Computed values

| compound | space group | case | method | remark | electron affinity χ [eV] |
|---|---|---|---|---|---|
| Na2PdSe2(100) surface | #36 | 3.7 Å film | DFT-r2SCAN | - | 2.8 |
| MoSSe | #160 | sheet, 1 layer | HSE06+D3 | doubtful | 4.2 |
| Cs2TlSb(010) surface | #44 | 9.4 Å film | WC | - | 1.7 |
| Zn3S2Se(110) surface | #36 | 11.3 Å film | PBEsol+D3(BJ) | - | 3.8 |